DFT results

r²SCAN+rVV10//rev-vdW-DF2 predicts that the reaction TaCp(CO)* → Ta(CO)* + (Cp)* on Al-terminated Al3Ta(110) (remark: this method puts whole depositions too far uphill) has a reaction energy (each species adsorbed separately) of 2.29 eV.
r²SCAN+rVV10//rev-vdW-DF2 gives the reaction Al(N(CH3)2)Cl* → Al(N(CH3)2)* + Cl* on Al/Ni-terminated NiAl(110) (remark: this method puts whole depositions too far uphill) a reaction energy (each species adsorbed separately) of 0.92 eV.
optB88-vdW//r²SCAN+rVV10 gives the reaction SiMe2(nOct)(NMe2) → C12H28NSi* + H* (by C-H scission; SiMe2(nOct)(NMe2) = (dimethylamino)dimethyl(octyl)silane) on clean Ru(0001) (1.57 nm² cell) (remark: not checked against measurements) a reaction energy (from the separated reactants to the adsorbed products, with the surface annealed) of -2.39 eV.
rev-vdW-DF2 on r²SCAN+rVV10 geometries gives the reaction Hf-O + H2 → Hf-H + H-O of one molecule with one Hf-O bond in glassy HfO₂ (at one 1.91 Å bond picked for a low product, with the attacked Hf bonded to 6 O, and the leaving O to 2 Hf at an angle of 140° to the bond) (remark: the same calculation in r2SCAN+rVV10 missed its lab check on reaction energies; a learned potential made the glass; the search is unsure in glasses with a metal; the attacked bond doesn't fully break) a reaction energy (from the free gas and the empty glass, negative if favourable) of 0.22 eV.
RPBE//rev-vdW-DF2 predicts that the elementary step CH₃CH₂CH₂* + * → CH₃CHCH₂* + H* on Mo₃Si(110) with Si termination (remark: not checked against measurements) has a reaction energy (each species adsorbed separately) of 0.96 eV.
HSE06-D3(BJ)//r²SCAN+rVV10 gives the reaction O-InMe2* + O → O-InMe(CH2)* + OH (hydrogen abstraction by a radical; following O-H* + InMe3 → O-InMe2* + CH4; the grafted In is bonded to one O and one OH of the surface) on (101) surface of α-cristobalite SiO₂ with 4.9 Q³ silanols per nm² (1.63 nm² cell) (remark: not checked against measurements) a reaction energy (from the separated reactants to the separated products) of -0.01 eV, a reaction energy (from the separated reactants to the adsorbed products, before desorption) of -0.29 eV and a desorption energy of the gaseous product of 0.29 eV.
rev-vdW-DF2//r²SCAN+rVV10 predicts that the reaction F* + SiMe3(NMe2) → NMe2* + SiMe3F (SiMe3(NMe2) = (dimethylamino)trimethylsilane) on amorphous Al₂O₃ slab terminated by 7.2 F per nm² (1.11 nm² cell) (remark: not checked against measurements; one patch of a glass that a learned potential made; other bonds change too; the slab has a lower form) has a reaction energy (from the separated reactants to the adsorbed products) of -0.30 eV, a reaction energy (from the separated reactants to the separated products) of 0.54 eV and a desorption energy of the gaseous product of 0.84 eV.
rev-vdW-DF2//r²SCAN+rVV10 gives the reaction N-H* + Ru(tmm)(CO)3 → N-Ru(CO)3(tmm·H)* (Ru(tmm)(CO)3 = tricarbonyl(trimethylenemethane)ruthenium) at a full inhibitor layer of acetylacetone (enol) (bound by Hacac + NH2* → C5H7O2* + NH3; 3.4 per nm²), less one molecule per cell, on amorphous Si3N4 with 4.3 NH2 and 4.3 NH per nm² (1.16 nm² cell) (remark: not checked against measurements; its edge-sharing tetrahedra may be unusually reactive; one patch of a glass that a learned potential made; other bonds change too; the slab has a lower form) a reaction energy (from the separated reactants to the adsorbed products) of 0.99 eV.
rev-vdW-DF2 predicts that the elementary step CH₃CH(CH₃)N* + * → CH₃C(CH₃)N* + H* on CoSi₂(111) with Si termination (remark: not checked against measurements) has a reaction energy (each species adsorbed separately) of -0.53 eV.
optB88-vdW//rev-vdW-DF2 gives the reaction CH3F* → CH3* + F* on Ni-terminated δ-Ni2Si(100) (axes b < a < c) (remark: not checked against measurements) a reaction energy (each species adsorbed separately) of -1.27 eV.
r²SCAN+rVV10//rev-vdW-DF2 gives Rh(C₂H₅)Cl₂* dissociation to Rh(C₂H₄)Cl₂* + H* at the (111) surface of rhodium (remark: this method puts whole depositions too far uphill; the slab's lower magnetic state isn't used) a reaction energy (each species adsorbed separately) of -0.41 eV.
RPBE//rev-vdW-DF2 gives CF₃C(O)₂CHC(O)CF₂O* dissociation to CF₂C(O)CHC(CF₃)(O)O* + O* at the (111) surface of copper (remark: not checked against measurements) a reaction energy (each species adsorbed separately) of 1.25 eV.
r²SCAN on r²SCAN+rVV10 geometries gives the reaction Zn-O + H2O → Zn-OH + H-O of one molecule with one Zn-O bond in glassy InGaZnO₄ (at one 2.06 Å bond picked as typical, with the attacked Zn bonded to 5 O, and the leaving O to 1 Ga, 1 Zn and 2 In at angles of 95°, 104° and 125° to the bond) (remark: the same calculation in r2SCAN+rVV10 missed its lab check on reaction energies; a learned potential made the glass; other bonds change too; the search is unsure in glasses with a metal; the molecule falls apart with no barrier; includes a lasting rearrangement of the glass) a reaction energy (from the free gas and the empty glass, negative if favourable) of 1.24 eV.
rev-vdW-DF2 predicts that the elementary step NH₃* → NH₂* + H* on O-covered Mo(110) with 8.0 preadsorbed O atoms per nm² (1.12 nm² cell) (remark: not checked against measurements) has a reaction energy (each species adsorbed separately) of -0.33 eV.
HSE06-D3(BJ)//r²SCAN+rVV10 predicts that the reaction SiH2CH3* + H* → SiH2* + CH4(g) (elimination from an adsorbed fragment; the group's CH3 leaves with the other site's H) at two neighbouring atoms of a step's edge (Si-SiH2CH3 and Si-H) on otherwise H-saturated Si(001)(2×1) containing SB steps without rebonding (4.73 nm² cell) (remark: not checked against measurements; the path's product lies well above the lowest) has a reaction energy (to the separated products) of 2.20 eV, a reaction energy (to the adsorbed products, before desorption) of 2.07 eV and a desorption energy of the gaseous product of 0.13 eV.
optB88-vdW//rev-vdW-DF2 gives the reaction SiH2Cl* → SiH2* + Cl* on Mo/Si-terminated tetragonal MoSi2(110) (remark: not checked against measurements) a reaction energy (each species adsorbed separately) of -0.50 eV.
r²SCAN+rVV10//rev-vdW-DF2 predicts that the reaction CH3OH* → CH2OH* + H* on Al-terminated RuAl(100) (remark: not checked against measurements) has a reaction energy (each species adsorbed separately) of 0.15 eV.
r²SCAN+rVV10 predicts that the reaction C2H5* → H* + C2H4(g) (β-hydride elimination; the group's β H atom goes to the C atom that bore the alkyl) at two neighbouring top atoms (C-C2H5 and C-H) on otherwise H-terminated 4H-SiC(0001̄) (0.98 nm² cell) (remark: not checked against measurements) has a reaction energy (to the separated products) of 0.91 eV, a reaction energy (to the adsorbed products, before desorption) of 0.74 eV and a desorption energy of the gaseous product of 0.16 eV.
r²SCAN on r²SCAN+rVV10 geometries predicts that the reaction Si-O + HF → Si-F + H-O of one molecule with one Si-O bond in glassy Al₂SiO₅ (lowest found in a search over such bonds) (remark: the same calculation in r2SCAN+rVV10 missed its lab check on reaction energies; a learned potential made the glass; the search is unsure in glasses with a metal) has a reaction energy (from the free gas and the empty glass, negative if favourable) of -1.03 eV.
optB88-vdW//rev-vdW-DF2 gives the reaction Zr(N(CH3)2)(Cp)* → Zr(N(CH3)2)* + (Cp)* on Si-terminated ZrSi2(021) (axes c < a < b) (remark: this method puts whole depositions too far uphill) a reaction energy (each species adsorbed separately) of 1.09 eV.
r²SCAN+rVV10 gives the reaction Br* + H* → HBr(g) (recombinative desorption) at two bonded surface atoms (Ge-Br and Ge-H) on otherwise H-saturated Ge(110) (1.36 nm² cell) (remark: not checked against measurements) a reaction energy (to the separated products) of 2.30 eV, a reaction energy (to the adsorbed products, before desorption) of 1.98 eV and a desorption energy of the gaseous product of 0.33 eV.
r²SCAN+rVV10//rev-vdW-DF2 gives Ir(CH₂CHCH₂)₂* + H* -> Ir(CH₂CHCH₂)* + CH₃CHCH₂* on Al/Ir-terminated IrAl (110) (remark: this method puts whole depositions too far uphill; a bond is so stretched that an adsorbate may be little more than its pieces) a reaction energy (each species adsorbed separately) of 0.02 eV.
optB88-vdW//rev-vdW-DF2 predicts that the reaction Al(Me-amd)Cl2* → Al(Me-amd)Cl* + Cl* on Al-terminated θ-CuAl2(001) (Me-amd: N,N'-dimethylacetamidinate) (remark: this method puts whole depositions too far uphill) has a reaction energy (each species adsorbed separately) of -0.06 eV.
r²SCAN+rVV10 gives the etch step *IrCl3 + *Cl → IrCl4(g) (the Ir is an adatom, and takes Cl from the terrace) on Ir(111) with 5.9 Cl per nm² on its terrace (1.02 nm² cell) (remark: not checked against measurements) a reaction energy (to the adsorbed products, before desorption) of 0.45 eV and a reaction energy (to the adsorbed product in its lowest form found) of -0.08 eV.